When cubic perovskite monostrontium ruthenate is calculated with PBE (remark: not the ground state), the electronic density of states near the Fermi level (within about 0.2 eV) is 0.408 states/eV per atom, the spin polarization near the Fermi level is -9.09 % and the total energy with respect to the Cmcm structure is -8.76 meV per atom. When silver indium ditelluride in R3m ((11-20) plane strained biaxially by -0.8%) is calculated with vdW-DF-cx, the electronic density of states near the Fermi level (within about 0.2 eV) is 0.178 states/eV per atom, the avg. Fermi velocity vF is 3.490 10⁵ m/s, the elastic strain energy is 0.390 meV per atom and the mean in-plane normal stress in the tension-positive convention is -0.279 GPa. When L12 Co3Nb ((001) plane strained biaxially by -3%) is calculated with SCAN, the electronic density of states near the Fermi level (within about 0.2 eV) is 0.726 states/eV per atom and the avg. Fermi velocity vF is 2.974 10⁵ m/s. We ran PBE on HgLa in Pm-3m (using the LaZn cell parameters) and found that its electronic density of states near the Fermi level (within about 0.2 eV) is 1.259 states/eV per atom and its avg. Fermi velocity vF is 4.010 10⁵ m/s. We ran vdW-DF2 on Li2ScTa in Pmm2 (remark: doubtful: the average over energy may be far from the value at the Fermi level itself, and can even change the other way) and found that its electronic density of states near the Fermi level (within about 0.2 eV) is 0.916 states/eV per atom. When CdZr in P4/nmm is calculated with PBE, the electronic density of states near the Fermi level (within about 0.2 eV) is 0.702 states/eV per atom and the avg. Fermi velocity vF is 3.737 10⁵ m/s. When As3CuHg4 in P-6m2 is calculated with PBEsol, the electronic density of states near the Fermi level (within about 0.2 eV) is 0.378 states/eV per atom. We ran PBE on CoFeNiPd in P4mm and found that its electronic density of states near the Fermi level (within about 0.2 eV) is 0.941 states/eV per atom, its spin polarization near the Fermi level is -69.07 % and its maximum spin magnetic moment on a single atom is 2.784 Bohr magnetons. When MoS2Te2Ti in P-6m2 ((0001) plane strained biaxially by -1.5%) is calculated with PBE+D3(BJ), the electronic density of states near the Fermi level (within about 0.2 eV) is 0.660 states/eV per atom, the spin polarization near the Fermi level is 25.77 %, the maximum spin magnetic moment on a single atom is 0.184 Bohr magnetons, the elastic strain energy is 4.550 meV per atom and the mean in-plane normal stress in the tension-positive convention is -2.292 GPa. We ran RPBE on AgCuLiS2 in I-4m2 and found that its electronic density of states near the Fermi level (within about 0.2 eV) is 0.562 states/eV per atom. When GaGe2ScTe5 in P3m1 (using the ScGe2SbTe5 cell parameters) is calculated with rev-vdW-DF2, the electronic density of states near the Fermi level (within about 0.2 eV) is 0.417 states/eV per atom. When Al3RhRu2 in P-3m1 is calculated with LDA, the electronic density of states near the Fermi level (within about 0.2 eV) is 0.508 states/eV per atom. We ran PBEsol on CoCuPdSn in F-43m (under an applied pressure of 5 GPa) and found that its electronic density of states near the Fermi level (within about 0.2 eV) is 1.180 states/eV per atom, its avg. Fermi velocity vF is 2.687 10⁵ m/s, its spin polarization near the Fermi level is -64.93 % and its maximum spin magnetic moment on a single atom is 1.155 Bohr magnetons. When BiRbTl2 in Fm-3m (+1.6% biaxial strain in (001), no Poisson relaxation) is calculated with PW91, the electronic density of states near the Fermi level (within about 0.2 eV) is 0.168 states/eV per atom and the avg. Fermi velocity vF is 5.322 10⁵ m/s. When NbN in Fm-3m is calculated with r2SCAN, the electronic density of states near the Fermi level (within about 0.2 eV) is 0.476 states/eV per atom and the avg. Fermi velocity vF is 8.490 10⁵ m/s. When MnCoSb2As2 in Pm is calculated with PBEsol, the electronic density of states near the Fermi level (within about 0.2 eV) is 0.459 states/eV per atom, the spin polarization near the Fermi level is -33.86 % and the maximum spin magnetic moment on a single atom is 2.214 Bohr magnetons. We ran PBE+D3(BJ) on CaSn in Cmcm and found that its electronic density of states near the Fermi level (within about 0.2 eV) is 0.471 states/eV per atom. We ran r2SCAN on a 2D sheet of Hf4S3SeTe4 and found that its electronic density of states near the Fermi level (within about 0.2 eV) is 0.132 states/eV per atom. We ran LDA on MnZnPBr in R3m (remark: doubtful) and found that its electronic density of states near the Fermi level (within about 0.2 eV) is 0.235 states/eV per atom and its spin polarization near the Fermi level is -29.07 %. When BaSnSbCl in Amm2 (on the lattice of PbSnSbCl) is calculated with PBEsol, the electronic density of states near the Fermi level (within about 0.2 eV) is 0.281 states/eV per atom and the avg. Fermi velocity vF is 7.139 10⁵ m/s. When Si4TaW in C2/m (under uniaxial strain of -1.5% in the [100] direction) is calculated with BLYP, the electronic density of states near the Fermi level (within about 0.2 eV) is 0.239 states/eV per atom. When Ge2Si2Ti3V in Pmmm (under an applied pressure of 12 GPa) is calculated with AM05, the electronic density of states near the Fermi level (within about 0.2 eV) is 0.623 states/eV per atom. When CNb2Sb MAX phase in P63/mmc is calculated with LDA, the electronic density of states near the Fermi level (within about 0.2 eV) is 0.552 states/eV per atom. We ran PBEsol on Al5CuNbTi in P4/mmm ((001) plane strained biaxially by +1%) and found that its electronic density of states near the Fermi level (within about 0.2 eV) is 0.773 states/eV per atom, its elastic strain energy is 2.478 meV per atom and its mean in-plane normal stress in the tension-positive convention is 2.638 GPa.